DFT results

Calculations on TaNb2N3 (010) in #38 (d_slab = 4.4 Å) with DFT-PBE yield a theoretical bandgap energy of 0.00 eV.
With DFT (LDA), we obtain for an antimony-on-selenium substitution in wurtzite ZnSe (doped at 1 in 18, biaxially strained by +2% in the (0001) plane) (remark: doubtful: it includes the strain energy of another functional's geometry) a substitutional energy of 2.53 eV.